DFT-PBEsol gives trigonal Ag3Bi2 in #164 an average volume per atom of 24.2 Å3/atom.
DFT-PBEsol predicts that cubic TaW in #221 has an average volume per atom of 16.6 Å3/atom.
DFT-PBE predicts that rhombohedral PbPtCl6 in #166 has an average volume per atom of 35.1 Å3/atom.
CHGNet 0.3.0 (machine-learned potential) predicts that MgZnSiO4 in C2/m (-3% uniaxial strain along [010]) has an average volume per atom of 10.9 Å3/atom.